Ba2SnO4 (space group P21/m) was studied in DFT (r2SCAN), where its electron effective mass equals 0.48 m0.
Within DFT-PBEsol, K2PbCl6 (space group P-3m1) (remark: doubtful) is found to have a ⟨ε∞⟩ of 3.362 and a static refractive index n(0) averaged over directions of 1.834.
Within N12, HfSSe (space group P3m1) (under 0.5 GPa) is found to have a theoretical direct band gap of 0.954 eV.
Within hybrid DFT (HSE06), Tl2Cu6Se3S (space group Cm) (remark: doubtful: the cell and its end members may not have kept one structure) is found to have an enthalpy of mixing ΔH_mix from the C2/m end members TlCu3Se2 and TlCu3S2 of 6.340 meV atom⁻¹.
Within hybrid DFT (HSE06), Ti2PtLiIn2 (space group P-6m2) (in the Ti2PtPdIn2 lattice) is found to have a density of states N(E) averaged over approximately EF ± 0.2 eV of 0.542 states/eV per atom.
Experiment gives ZnSiP2 (I-42d) an electron mobility of 100 cm²/(V s) (chalcopyrite) and an electron mobility of 100 cm²/(V s) (n-type, 1e17-1e18 cm-3). Within PBEsol on HSE06 bands with spin–orbit coupling, chalcopyrite ZnSiP2 (space group I-42d) is found to have an electron mobility averaged over all directions at 300 K of 601.8 cm2/V·s, an in-plane (basal) electron mobility at 300 K of 766.3 cm2/V·s and a c-axis electron mobility μn (300 K) of 272.8 cm2/V·s.
AgTlTe (space group P4/nmm) was studied in DFT-PBEsol, where its electron effective mass equals 0.14 m0.
Within DFT (r2SCAN), La2ZnHgHf2As6 (space group Pm) is found to have a V/N of 23.4 A^3/atom.
Within DFT (r2SCAN), Mg2Ta2O7 (space group C2/m) is found to have an electron effective mass of 1.86 m0.
Within DFT (r2SCAN), BaZn2Al3 (space group P6/mmm) is found to have an electron-phonon resistivity at 300 K of 14.2 micro-ohm cm.
Within r2SCAN+rVV10, HfTi2O6 (space group Cm) is found to have a hole effective mass (harmonic mean over directions) of 1.592 m0.
MoFe3Si2 (space group P4/mmm) (+1.6% uniaxial strain parallel to [001]) was studied in hybrid DFT (HSE06), where its lowest Γ-point phonon frequency excluding acoustic modes (imaginary reported as negative) equals 145.7 cm-1.
Within PET-OMAD-S (machine-learned potential), PdCo3Si4 (space group R3) is found to have a modulus of rigidity (Hill average) of 90.02 GPa, a Young's modulus (Voigt–Reuss–Hill average) of 236.9 GPa, a c11 of 335.7 GPa, a c12 of 150.1 GPa, a c13 of 151.4 GPa and a c33 of 352.2 GPa.
PtCuPSe2 (space group Cmc21) (in the PtCuPS2 lattice) was studied in WC, where its density of states N(E) averaged over approximately EF ± 0.2 eV equals 0.093 states/eV per atom.
AlBP2 (space group P-4m2) (-0.5% uniaxial strain parallel to [110]) was studied in PBEsol on HSE06 bands with spin–orbit coupling (remark: doubtful), where its average hole mobility perpendicular to the stress at 300 K equals 503.5 cm2/V·s.
Mg2Sc3Ag (space group P4/mmm) was studied in hybrid DFT (HSE06), where its lowest Γ-point phonon frequency excluding acoustic modes (imaginary reported as negative) equals 87.69 cm-1.
Within DFT (r2SCAN), TiAuGa (space group F-43m) ((001) in-plane biaxial strain of -3.6%) is found to have an energy difference ΔE with respect to the unstrained lattice of 21.66 meV atom⁻¹ and a direction-averaged in-plane stress σip (positive for tension) of -5.088 GPa.
Within DFT-PBEsol, Pb2CdTeO6 (space group Fm-3m) (remark: without LO-TO splitting) is found to have a highest optical phonon frequency at Γ of 758 cm-1.
Within r2SCAN+D3(BJ)-ATM, MgCdZnTeO6 (space group R3) is found to have a ΔEf of -1.72 eV per atom.
Within HISS, WReS3Te (space group P3m1) is found to have a density of states N(E) averaged over approximately EF ± 0.2 eV of 0.342 states/eV per atom.
SrGaSi (space group Pmmm) was studied in optPBE-vdW (remark: without LO-TO splitting), where its highest optical phonon frequency at Γ equals 403 cm-1.
ordered Sr0.5Ca0.5S (space group R-3m) was studied in GLLB-SC, where its electron effective mass equals 0.45 m0.
Within PET-OMat-S (machine-learned potential), MgHfAuZn (space group F-43m) is found to have a lowest Γ-point phonon frequency excluding acoustic modes (imaginary reported as negative) of 93.74 cm-1.
Within DFT (LDA), RuAl2 (space group Fddd) is found to have a lowest Γ-point phonon frequency excluding acoustic modes (imaginary reported as negative) of 134.9 cm-1.